Computed values

When Mg on In's site next to Si on In's site in bixbyite In2O3 [Ia-3] (charge +1, spin 1/2, on the In site with 6 O at a mean 2.18 Å and the In site with 6 O at a mean 2.19 Å, about C1 symmetry) is calculated with r2SCAN on HSE06 geometries (remark: a lower, rearranged state exists), the net spin on all the In atoms is -0.02 electrons, the net spin on all the Mg atoms is -0.01 electrons, the net spin on all the O atoms is 1.03 electrons and the net spin on all the Si atoms is -0.01 electrons.